Computed values

hexagonal ZnTe (P6$_{3}$mc, no. 186), +1.5% (0001) biaxial strain; PBE+D3(BJ); energy relative to the unstrained cell 3.031 meV/atom; mean in-plane stress, positive in tension 1.517 GPa